PBEsol on HSE06 geometries gives interstitial W in wurtzite GaN (P63mc) (charge +2, spin 1, about Cs symmetry, nucleus: Ga with 4 N at 1.92 to 1.97 Å, 3.29 Å from the atom with the most spin, mean of 2 alike) (remark: the sign means little, as η is near 1) a quadrupole coupling eQVzz/h of ⁶⁹Ga of 12.9 MHz.